Computed values

According to DD-r²SCAN, interstitial fluorine in monoclinic HfO₂ (spin magnetic moments of 2 and 1 μB in charge states +1 and 0, respectively, metastable in charge state 0) (remark: the same atoms are lower as another defect; such values missed their lab check) has a vertical emission energy if radiative (electron capture at charge +1) of 3.86 eV.
According to HISS, a complex of an oxygen vacancy defect and an oxygen vacancy defect in β-Ga₂O₃ (space group C2/m) (on O bonded to 3 Ga at 1.91 Å on average and O bonded to 3 Ga at 1.87 Å on average, magnetization 0 μB per cell at charge +2 and 1 μB per cell at charge +1) (remark: one charge is never the lowest (negative U); the host also self-traps holes; such values missed their lab check) has a vertical emission energy if radiative (hole capture at charge +1) of 2.85 eV.
According to r2SCAN, interstitial platinum in beta-Si₃N₄ (overall spin moment 1 μB when the defect charge is -1, 0 μB when it is -2) (remark: one charge is never the lowest (negative U); such energies were too low in their lab check) has a vertical emission energy if radiative (electron capture at charge -1) of 0.84 eV, a vertical photoionization energy (electron release from charge -2) of 2.55 eV, a vertical emission energy if radiative (hole capture at charge -2) of 2.44 eV and a vertical photoionization energy (hole release from charge -1) of 4.14 eV.
According to HSE06, a complex of gallium on the silicon site and a carbon vacancy defect in 4H-SiC (at the hexagonal Si site and the quasi-cubic C site, total magnetic moment 1 μB (charge 0) and 0 μB (charge -1), metastable state of charge 0) (remark: such energies were too low in their lab check) has a vertical emission energy if radiative (electron capture at charge 0) of 0.11 eV, a vertical photoionization energy (electron release from charge -1) of 1.33 eV, a vertical emission energy if radiative (hole capture at charge -1) of 1.81 eV and a vertical photoionization energy (hole release from charge 0) of 3.03 eV.
At the r2SCAN level, gallium on the silicon site in alpha-quartz SiO₂ (overall spin moment 1 μB when the defect charge is 0, 0 μB when it is -1) (remark: such energies were too low in their lab check) shows a vertical emission energy if radiative (electron capture at charge 0) of 5.20 eV and a vertical photoionization energy (hole release from charge 0) of 1.41 eV.
At the HSE06 level, interstitial molybdenum in Si-I (overall spin moment 1 μB when the defect charge is +1, 0 μB when it is 0) (remark: such energies were too low in their lab check) shows a vertical emission energy if radiative (electron capture at charge +1) of 0.76 eV, a vertical photoionization energy (electron release from charge 0) of 0.92 eV, a vertical emission energy if radiative (hole capture at charge 0) of 0.22 eV and a vertical photoionization energy (hole release from charge +1) of 0.38 eV.
At the HISS level, silicon on the zirconium site in monoclinic ZrO₂ (space group P2₁/c) (spin magnetic moments of 1 and 0 μB in charge states +1 and 0, respectively, metastable in charge state 0) (remark: it has rearranged away from the named sites; such values missed their lab check) shows a vertical emission energy if radiative (electron capture at charge +1) of 2.86 eV and a vertical photoionization energy (electron release from charge 0) of 6.06 eV.